DFT results

## rhombohedral Al7GaAs4Sb4 (R3), neutral Al_Sb (next to 4 Al), 32-atom cell, from the pure elements
MACE-MPA-0 (machine-learned potential) results
formation energy E_f: 1.30 eV

## cubic GaAlNb6 (Pm-3), neutral Vac_Al, 32-atom cell, from the pure elements
DFT (PBEsol) results
formation energy E_f: 4.03 eV

## cubic Al2Ti6O (Fm-3m), neutral Vac_Ti, 36-atom cell, from the pure elements
DFT (r2SCAN) results
formation energy E_f: 2.54 eV

## tetragonal GaGe2Sb (I-42d), neutral Li_i, 32-atom cell, from the pure elements
OFR2 results
remark: doubtful: it includes the strain energy of another functional's geometry
formation energy E_f: -0.11 eV

## SnPd5Se2, neutral Se_Sn in a sheet, 32-atom cell, from the pure elements
r2SCAN+D3(BJ) results
formation energy E_f: 2.46 eV

## Sc3Ir2Cu (P4/mmm), neutral Sc vacancy (8-fold site), 24-atom cell, from the pure elements
DFT (PBEsol) results
formation energy E_f: 4.19 eV

## RbAmCO5 (P63/mmc), neutral C vacancy, 48-atom cell, from the pure elements
hybrid DFT (HSE06) results
remark: doubtful: it includes the strain energy of another functional's geometry
formation energy E_f: 9.64 eV

## monoclinic Al6Cu2AgNi (Cm), neutral Vac_Al (site 4 of 6), 30-atom cell, from the pure elements
r2SCAN+rVV10 results
formation energy E_f: 0.96 eV

## cubic Ni4ScLa (F-43m), neutral Sc_La, 24-atom cell, from the pure elements
DFT-LDA results
remark: doubtful: it includes the strain energy of another functional's geometry
formation energy E_f: -0.72 eV

## CdZn3O4 (P21), neutral Cd interstitial, 32-atom cell, from the pure elements
DFT-LDA results
remark: doubtful: it includes the strain energy of another functional's geometry
formation energy E_f: 1.62 eV

## orthorhombic ZnRu2YLa (Imm2), neutral Ru_La, 30-atom cell, from the pure elements
DFT (PBEsol) results
formation energy E_f: 2.80 eV

## orthorhombic InCu6Si (Pmm2), neutral Si_Cu (site 4 of 4), 32-atom cell, from the pure elements
PET-OMat-S (machine-learned potential) results
formation energy E_f: 0.46 eV